First-principles data

- aqueous cleavage of the Al-O bond of [Al(OH)3-OSi(OH)3]⁻ (a cluster model of a silicate of Al) by water, hydrolysis pathway, in pure water, 3 extra water molecules treated explicitly: PBE0-D3(BJ)/SMD//B3LYP-D4 (remark: this method missed its lab check; the metal has fewer neighbors than in many solids, so may react far more easily than its film; the metal may hold too few waters; ωB97M-V's barriers on metals are below measured ones; forms with a further bridge, which can be much lower, were left out) Δ‡G at 25 °C (greatest increase from the reactants or any preceding local minimum) 63.4 kJ mol⁻¹, log10 k (Eyring, per bond, k in s⁻¹, 25 °C, pure water) 1.7
- the aqueous oxidation of the Si-H bond of Si(GeH3)3-H (a cluster model of SiGe) by H2SO5, 3 further explicit waters, etchant at 1 mol/L, its parts already together, one-step oxidation: r²SCAN-D4/SMD//B3LYP-D4 (remark: this method missed its lab check; B3LYP-D4 and ωB97M-V disagree, so the saddle may be misplaced) Δ‡G at 25 °C (greatest increase from the reactants or any preceding local minimum) 72.8 kJ mol⁻¹, decadic logarithm of the Eyring–Polanyi rate per bond in s⁻¹ at 25 °C with the pre-formed etchant complex at 1 mol dm⁻³ 0.0
- the aqueous cleavage of the Nb-O bond of NbO(OH)2-ONbO(OH)2 (a cluster model of Nb2O5) by F⁻, 3 further explicit waters, etchant at 1 mol/L, a path on which the metal first binds the new group: LC-ωPBE-D3(BJ)/SMD//B3LYP-D4 (remark: this method missed its lab check; rough, as its top isn't a saddle; the metal has fewer neighbors than in many solids, so may react far more easily than its film; the metal may hold too few waters; ωB97M-V's barriers on metals are below measured ones; forms with a further bridge, which can be much lower, were left out) Δ‡G at 25 °C (greatest increase from the reactants or any preceding local minimum) 40.0 kJ mol⁻¹, log10 k (Eyring, per bond, k in s⁻¹, 25 °C, 1 M etchant) 5.8
- oxidation of the Si-H bond in the SiGe cluster model SiH(GeH3)(OH)-H by aqueous peracetic acid, reactants plus 3 explicit H2O, etchant conc. 1 M, multistep oxidative route: LC-ωPBE-D3(BJ)/SMD//B3LYP-D4 (remark: this method missed its lab check) Δ‡G at 25 °C (greatest increase from the reactants or any preceding local minimum) 123.4 kJ mol⁻¹, log10 k (Eyring, per bond, k in s⁻¹, 25 °C, 1 M etchant) -8.8
- NH3-assisted oxidation by H2O2 in water of the Ge-Si bond in a GeH(SiH3)(OH)-SiH3 cluster representing SiGe, 1 mol dm⁻³ preassociated etchant, 3 further water molecules treated explicitly, oxidation in more than one elementary step: PBE0-D3(BJ)/SMD//B3LYP-D4 (remark: this method missed its lab check; ωB97M-V's barriers for Ge and SiGe are far above those from measured etch rates) Δ‡G at 25 °C (greatest increase from the reactants or any preceding local minimum) 59.0 kJ mol⁻¹, decadic logarithm of the Eyring–Polanyi rate per bond in s⁻¹ at 25 °C with the pre-formed etchant complex at 1 mol dm⁻³ 2.5
- the aqueous cleavage of the Al-P bond of Al(OH)2(H2O)-PH2 (a cluster model of AlP) by HF, 3 further explicit waters, etchant at 1 mol/L, a path on which the metal first binds the new group: PBE0-D3(BJ)/SMD//B3LYP-D4 (remark: this method missed its lab check; the metal has fewer neighbors than in many solids, so may react far more easily than its film; the metal may hold too few waters; ωB97M-V's barriers on metals are below measured ones) Δ‡G at 25 °C (greatest increase from the reactants or any preceding local minimum) 41.6 kJ mol⁻¹, log10 k (Eyring, per bond, k in s⁻¹, 25 °C, 1 M etchant) 5.5
- SiH(SiH3)(OH)-H + H2O2 reaction (aqueous Si-H oxidation, cluster model of Si), reactants plus 3 explicit H2O, etchant conc. 1 M, multistep oxidative route: LC-ωPBE-D3(BJ)/SMD//B3LYP-D4 (remark: this method missed its lab check) Δ‡G at 25 °C (greatest increase from the reactants or any preceding local minimum) 140.1 kJ mol⁻¹, log10 k (Eyring, per bond, k in s⁻¹, 25 °C, 1 M etchant) -11.8
- Zr-O bond breaking by H3PO4(aq) in ZrO2 modeled as a Zr(OH)3-OZr(OH)3 cluster, 2 additional explicit water molecules, 1 M etchant, alternative to the lowest pathway found, incoming group binds to the metal first: LC-ωPBE-D3(BJ)/SMD//B3LYP-D4 (remark: this method missed its lab check; the metal has fewer neighbors than in many solids, so may react far more easily than its film; the metal may hold too few waters; ωB97M-V's barriers on metals are below measured ones; forms with a further bridge, which can be much lower, were left out) Δ‡G at 25 °C (greatest increase from the reactants or any preceding local minimum) 58.5 kJ mol⁻¹
- the aqueous cleavage of the In-N bond of In(OH)2(H2O)-NH2 (a cluster model of InN) by H3PO4, 3 further explicit waters, etchant at 1 mol/L, a path on which the metal first binds the new group: ωB97M-V/SMD//B3LYP-D4 (remark: this method missed its lab check; the metal has fewer neighbors than in many solids, so may react far more easily than its film; the metal may hold too few waters; ωB97M-V's barriers on metals are below measured ones) Δ‡G at 25 °C (greatest increase from the reactants or any preceding local minimum) 54.9 kJ mol⁻¹, log10 k (Eyring, per bond, k in s⁻¹, 25 °C, 1 M etchant) 3.2
- aqueous reaction Si(NHSiH3)(OH)2-NHSiH3 + H2PO4⁻ (Si–N scission, SiN_x cluster model), plus 3 explicit H2O, etchant conc. 1 M, proceeding associatively: ωB97M-V/C-PCM//B3LYP-D4 (remark: this method missed its lab check; ωB97M-V's Si-N barriers are far below those from measured etch rates) Δ‡G at 25 °C (greatest increase from the reactants or any preceding local minimum) 57.7 kJ mol⁻¹, log10 k (Eyring, per bond, k in s⁻¹, 25 °C, 1 M etchant) 2.7
- aqueous cleavage of the Si-N bond of Si(SiH3)2(NH2)-NHSiH3 (a cluster model of silicon-rich nitride) by water (helped by H3PO4), plus 3 explicit H2O, etchant conc. 1 M, proceeding associatively: ωB97M-V/C-PCM//B3LYP-D4 (remark: this method missed its lab check; probably overstates the barrier, as another protonated group would leave first; ωB97M-V's Si-N barriers are far below those from measured etch rates) Δ‡G at 25 °C (greatest increase from the reactants or any preceding local minimum) 36.1 kJ mol⁻¹, log10 k (Eyring, per bond, k in s⁻¹, 25 °C, 1 M etchant) 6.5
- Ge–O bond-breaking reaction in acid hydrolysis of SiGe oxide with H3O⁺(aq), modeled by the GeF3-OSiH3 cluster, plus 3 explicit H2O, etchant conc. 1 M, proceeding associatively: PBE0-D3(BJ)/SMD//B3LYP-D4 (remark: this method missed its lab check) Δ‡G at 25 °C (greatest increase from the reactants or any preceding local minimum) 48.7 kJ mol⁻¹, log10 k (Eyring, per bond, k in s⁻¹, 25 °C, 1 M etchant) 4.3
- the aqueous cleavage of the Si-O bond of SiF3-OZr(OH)3 (a cluster model of a silicate of Zr) by F⁻, 3 further explicit waters, etchant at 1 mol/L, an alternative to the lowest path found, associative path: ωB97M-V/C-PCM//B3LYP-D4 (remark: this method missed its lab check; the metal has fewer neighbors than in many solids, so may react far more easily than its film; the metal may hold too few waters; forms with a further bridge, which can be much lower, were left out) Δ‡G at 25 °C (greatest increase from the reactants or any preceding local minimum) 54.1 kJ mol⁻¹
- the aqueous cleavage of the Si-O bond of SiF3-OHf(OH)3 (a cluster model of a silicate of Hf) by HF with H3O⁺, 3 further explicit waters, etchant at 1 mol/L, its parts already together, an alternative to the lowest path found, associative path: PBE0-D3(BJ)/SMD//B3LYP-D4 (remark: this method missed its lab check; the metal has fewer neighbors than in many solids, so may react far more easily than its film; the metal may hold too few waters; forms with a further bridge, which can be much lower, were left out) Δ‡G at 25 °C (greatest increase from the reactants or any preceding local minimum) 43.5 kJ mol⁻¹
- aqueous-phase Si–O bond scission by HF + H3O⁺ in the SiGe model cluster SiH(GeH3)2-OH, associative mechanism, 3 additional explicit waters, preformed etchant complex at 1 mol/L: ωB97M-V/C-PCM//B3LYP-D4 (remark: this method missed its lab check) Δ‡G at 25 °C (greatest increase from the reactants or any preceding local minimum) 47.5 kJ mol⁻¹, decadic logarithm of the Eyring–Polanyi rate per bond in s⁻¹ at 25 °C with the pre-formed etchant complex at 1 mol dm⁻³ 4.5
- the aqueous cleavage of the Si-O bond of Si(OSiH3)2(OCH3)-OSiH3 (a cluster model of SiO2) by H3PO4, 3 further explicit waters, etchant at 1 mol/L, an alternative to the lowest path found, associative path: ωB97M-V/SMD//B3LYP-D4 (remark: this method missed its lab check) Δ‡G at 25 °C (greatest increase from the reactants or any preceding local minimum) 74.0 kJ mol⁻¹